Crystal	Symmetry	Functional	Density of states within about 0.4 eV of the Fermi level [states/eV per atom]
Ti<sub>3</sub>Te	Cmcm	MS-B86bl	0.921